Computed values

* Ti2VNi3 (R-3m, No. 166): DFT-r2SCAN mass density 6.930 g cm⁻³, mean nearest-neighbour distance 2.491 Å, lattice parameter along the a axis 4.823 Å, c 11.52 Å, average of the 16 shortest interatomic distances from the Ti site 2.836 Å
* Ti4NbW3Cu4 (Fmm2, No. 42): DFT-r2SCAN atomic volume 14.8 A^3/atom
* Ir3TiAl4 (P2/m), on the lattice of Ir3CuAl4: DFT-PBEsol density of states N(E) averaged over approximately EF ± 0.2 eV 0.404 states/eV per atom
* In4GaAsSb4 (Imm2, No. 44): BLYP+D3(BJ) (remark: doubtful: it includes the strain energy of another functional's geometry) ΔEf -0.08 eV atom⁻¹